Calculations on ErCu2Ga2 in P4/nmm with r2SCAN yield a volume of 16.5 Å³/atom.
With r2SCAN, we obtain for IrGe in Pnma, #62 a computed electronic band gap of 0.00 eV. Measurements on it find a band gap of 0 eV (B13, MnP type, a metal, no gap).
With r2SCAN, we obtain for SrGeO3 in R-3 an enthalpy of formation of -2.35 eV atom⁻¹.
With PBEsol, we obtain for Nb$_{2}$BN in Cmcm, #63 a bulk modulus K of 305 GPa.
With PBEsol, we obtain for a (103)-oriented Fe$_{4}$CoGe surface in P4/mmm, #123 a γ$_{surf}$ of 2.36 J/m2.
Calculations on Cu3PSe2S2 in C2 (temperature: 300) with r2SCAN yield a κ$_{L}$,c(300 K) from DFT (r2SCAN) + phonon BTE of 3.07 W/m-K.
With a fit to the RPA's screening (on r²SCAN's bands), we obtain for RbSbTeO$_{6}$ in Imma, #74 a reciprocal screening length of 1.36 Å⁻¹.
With r2SCAN, we obtain for a (130)-oriented Hf$_{3}$RhO surface in Cmcm, #63 an E$_{vac}$ − E$_{F}$ of 3.94 eV.